First-principles data

| formula | symmetry | system | method | remark | result |
|---|---|---|---|---|---|
| anatase TiO2 with 1 Sc for Ti and 1 F for O in 8 formula units | - | lowest arrangement found, stress-free, space group Cmm2, the ideal anatase cell's axes a ≤ b, single domain at 0 K and fixed strain | r2SCAN+rVV10 with PBEsol's Born charges and ε∞ | this method missed its lab check | average static permittivity ⟨ε_s⟩ 46.1; static k-value in the a direction 46.5; static dielectric tensor component ε_bb 68.5; static relative permittivity along the c axis 23.5 |
| InGaZnO₄ in a low-density amorphous state at 4.75 g/cm³ | - | O atom (bonded to 2 In and 1 Zn; 3.09 Å from the defect) at an O vacancy holding one H (charge -1; as H on metal; the missing O was bonded to 2 In and 1 Ga; nearest metals Ga at 1.9 Å, In at 2.0 Å, In at 3.1 Å, Zn at 3.1 Å and In at 3.8 Å) | LAK on r2SCAN geometries | such values missed their lab check; a learned potential made the glass; it may ionize in a larger cell; metals trap two of the electrons, and in HSE06 such forms are almost never as stable as charge +1 | NQCC C_Q for ¹⁷O -3.96 MHz |
| OH/NH-covered β-Si₃N₄(0001), with 6.0 OH nm⁻² and 6.0 NH nm⁻² | - | reaction O-H* + Hf(MeCp)2Me2 → O-Hf(MeCp)2Me* + CH4 (Hf(MeCp)2Me2 = dimethylbis(methylcyclopentadienyl)hafnium), 1.50 nm² slab cell, gas phase at 10 Pa | transition-state theory on ωB97M-V//r2SCAN+rVV10 | r2SCAN+rVV10 missed its lab check on sticking probabilities; the slab has a lower form | lg(r_net / s⁻¹) per site, competing pathways excluded, T = 150 °C 0.5; lg(r_net / s⁻¹) per site, competing pathways excluded, T = 250 °C 0.0; lg(r_net / s⁻¹) per site, competing pathways excluded, T = 350 °C -0.2; lg(r_net / s⁻¹) per site, competing pathways excluded, T = 450 °C -0.4 |
| loss of one I atom from adsorbed SiCl₂I to the Ni/Si-terminated NiSi(111) surface, leaving SiCl₂* and I* | - | - | r2SCAN+rVV10//rev-vdW-DF2 | the same calculation in rev-vdW-DF2 missed its lab check | E_a from the adsorbed reactant 0.09 eV |
| alpha-quartz silicon dioxide | No. 154 | C_Si–Cuᵢ pair, charge +1, atom: O with 1 C at 1.45 Å, 1 Si at 1.68 Å and 1 Cu at 2.06 Å, 1.4 Å from the defect | r2SCAN ΔSCF | such values missed their lab check | ΔE_B(O 1s) relative to the perfect crystal 1.61 eV; O 1s initial-state CLS vs. defect-free bulk 2.10 eV; final-state term of the O 1s CLS (referenced to the defect-free bulk) -0.49 eV |
| In–O bond cleavage in In(OH)₂(H₂O)-OIn(OH)₂(H₂O) (a cluster model of In₂O₃) by aqueous NH₂OH attacking through its O atom | - | 3 extra explicit H2O, [etchant] = 1 M, incoming ligand coordinates to the metal first | PBE0-D3(BJ)/SMD//B3LYP-D4 | this method missed its lab check; includes the metal's uptake of water; the metal may hold too few waters; forms with a further bridge, which can be much lower, were left out | ΔG_RC relative to isolated reactants (T = 25 °C) -25.2 kJ mol⁻¹; Gibbs energy of activation Δ‡G for TS1 measured from the isolated reactants (formation of the In-O bond, 25 °C) -5.4 kJ mol⁻¹; relative Gibbs energy of intermediate 1 (bond intact, new group other than H2O on the metal center, 25 °C, separated reactants = 0) -21.9 kJ mol⁻¹; Gibbs free energy of the second intermediate (bond intact, new non-water ligand on the metal) relative to the separated reactants at 25 °C -34.0 kJ mol⁻¹; relative Gibbs energy of TS3 (In-O scission, 25 °C, separated reactants = 0) -6.7 kJ mol⁻¹; Gibbs free energy of the product complex relative to the separated reactants at 25 °C -16.2 kJ mol⁻¹ |
| t-Hf₀.₂₅Zr₀.₇₅O₂ (space group P42/nmc) with uncompensated vacancies on 4.69% of the O sublattice | - | stress-free, Zr₂₄Hf₈O₆₁ SQS supercell, one configuration | LDA | not checked against measurements | pseudocubic short-axis length 5.014 Å; middle pseudocubic lattice parameter 5.022 Å; largest pseudocubic lattice parameter 5.095 Å |
| amorphous In-Ga-Zn oxide (In:Ga:Zn = 3:1:2) | - | O atom (bonded to 2 In, 1 Ga and 1 Zn; 2.98 Å from the defect) at interstitial H (charge +1; as a hydroxyl; nearest metals In at 2.6 Å, In at 2.7 Å, Ga at 2.9 Å, In at 3.0 Å and Ga at 3.1 Å) | HSE06 on r2SCAN geometries | such values missed their lab check; a learned potential made the glass | NQCC C_Q for ¹⁷O -2.72 MHz |
| gas-phase bond cleavage in SeO₂Cl₂⁻ yielding SeO₂Cl + Cl⁻ | - | - | ωB97M-V//ωB97X-D3(BJ) | not checked against measurements | 0 K dissociation energy 2.01 eV |
| SiH₃Cl on the silicon-terminated PtSi(011) surface, Miller index referred to axes b < a < c | - | - | optB88-vdW//rev-vdW-DF2 | the same calculation in rev-vdW-DF2 missed its lab check | E_ads (negative if bound) -0.40 eV; formation energy relative to SiH₄(g), HCl(g) and H₂(g) -1.18 eV |
| antipolar orthorhombic (Pbca) ZrO2 with Si on 12.5% of the cation sites, with the dopants filling adjacent cation planes in turn, normal to the polar phase's a axis | - | Zr₂₈Si₄O₆₄ periodic cell, no epitaxial constraint, relaxed lattice | PBEsol | not checked against measurements | pseudocubic short-axis length 5.007 Å; middle pseudocubic lattice parameter 5.073 Å; largest pseudocubic lattice parameter 5.145 Å |
| polar orthorhombic (Pca21) Hf0.5Zr0.5O2 with Gd on 6.25% of the cation sites, Sc on 6.25% of the cation sites and compensating vacancies on 3.12% of the O sites | - | stress-free, one quasi-random Hf14Zr14Gd2Sc2O62 cell, uniform polarization reversal with oxygen crossing the cation planes, through Pbcm | LDA | not checked against measurements; the polar phase is strongly distorted | ΔE_sw (switching barrier) 169.5 meV per formula unit; energy of the polarization-reversed state with respect to the starting state, for a fixed dopant arrangement 38.4 meV per formula unit; spontaneous polarization P_s (half the switched charge along c) 74.8 μC cm⁻² |